First-principles data

With Stillinger-Weber (force field), we obtain for CdZn$_{2}$SeTe$_{2}$ in P2, monoclinic (+1.2% uniaxial strain along [010]) (remark: doubtful: it relaxed to a cell whose proportions differ from the given one's by over 8%) an energy relative to the unstrained cell of 0.672 meV/atom and a uniaxial stress, positive in tension of 0.689 GPa.